DFT results

formula & space group & case & functional & result \\
\hline
Cd$_{6}$Se$_{5}$Te & C2/m & at 2 GPa & rev-vdW-DF2 & DOS near E$_{F}$ (about ±0.4 eV) 0.308 states/eV per atom \\
NbMoGa6 & P4/mmm & - & MACE-MPA-0 (machine-learned potential) & second-order elastic constant C$_{44}$ 71.32 GPa; Poisson's ratio (Voigt–Reuss–Hill average) 0.284; polycrystalline P-wave velocity 5.335 km/s; speed of sound (shear waves, polycrystal) 2.932 km/s; Debye temperature derived from elastic moduli 391.4 K \\